{"compound": "α-cristobalite SiO2(101) with 4.9 F per nm²", "system": "C atom (bonded to H, N and C; one of 2 alike) of intact adsorbed pyridine, coverage 0.61 per nm²", "method": "HSE06 ΔSCF on r²SCAN+rVV10 geometries", "remark": "its lab check passed, but had no case like this", "core-level C 1s binding energy (from the vacuum level of the adsorbate-free surface, calibrated to one measured line) [eV]": 292.49}